DFT results

compound  symmetry  theory  remark  electron band mass [m0]
Cu2GaBTeSe3  P1  DFT-PBEsol  -  0.10
K2InGaH4  Amm2  DFT-r2SCAN  -  0.14
HfTiSi2C4  P3m1  DFT-HSE06  -  0.58
GaAlB2N4  R3m  LAK  -  0.43
Ba2LiAgP2  C2/m  r²SCAN+rVV10  doubtful  0.40
ZnIn₄Sb₄S  R3m  DFT-HSE06  doubtful: the gap is so narrow that the bands may be inverted  0.03
MgCd₅HfO₈  Immm  HLE16  -  0.29
Lu₄C₃  I-43d  HLE16  -  0.27
LuSc₃S₄F₄  I4mm  MVS  -  0.49
Bi₃SbSe₃Te₃  R3m  r²SCAN+D3(BJ)  -  0.19
Mg₃O₂Se  Immm  HLE17  -  0.28
NaH2SI  Pmma  DFT-PBEsol  -  0.33
ordered GaTe₀.₂₅Se₀.₂₅S₀.₅  R3m  r²SCAN+D3(BJ)  -  0.19
Zr2CN4  P-3m1  GLLB-SC  -  0.74
ordered Cd₀.₅Hg₀.₅S₀.₂₅Se₀.₅Te₀.₂₅  C2  DFT-HSE06  -  0.06
LiAgAl₂Se₄  I-4  HSEsol  -  0.20
CaNbSbO₆  Cm  DFT-PBEsol  -  0.71
Cd₂BiSbO₆  R-3  DFT-PBEsol  -  0.33
MgZn2SeTeS  Cm  DFT-HSE06  -  0.16
Ca₅Au₂O₈  I4/mmm  r²SCAN+rVV10  -  0.53
Cs₂KLa₃Se₆  C2/m  DFT-r2SCAN  doubtful  0.62
GaNbO4  Cmcm  DFT-PBEsol  doubtful  0.78
NbFeP  F-43m  revTPSS  -  0.28
NaO₃At  R3c  DFT-r2SCAN  -  0.35
half-Heusler HfPtGe  -  r²SCAN+SOC  -  1.01
NaBeN  Cmce  DFT-r2SCAN  -  0.36
LiTlS  P4/nmm  vdW-DF2  doubtful  0.32
MgCu₂SiS₄  I-42m  mBEEF  -  0.30
NaBr₃  P-1  DFT-PBEsol  doubtful: it relaxed to a cell whose proportions differ from the given one's by over 8%  0.25
Au2GaAlO4  Pmma  SG4  doubtful: the gap is so narrow that the bands may be inverted  0.46
LuNbS₃O  C2  DFT-r2SCAN  -  1.20
ordered Mg₀.₂₅Cd₀.₂₅Zn₀.₅Te₀.₂₅S₀.₇₅  Cm  DFT-r2SCAN  -  0.19